Computed values

## interstitial C defect in the near-interface region of a SiO$_2$/4H-SiC(11-20) stack, d = 0.7 Å into 4H-SiC (interface 2), q = +2: 1 C + 3 Si bonded, q = -2: 1 C + 3 Si bonded
HISS results
remark: one site in one model; shallow levels aren't counted; includes a wider rearrangement of the stack; the defect moves or rebonds away from this site; its depth differs with its charge
equilibrium charge state for E$_F$ = E$_{VBM}$ of 4H-SiC: 2 e
stable charge q for a Fermi energy at the 4H-SiC conduction-band edge: -2 e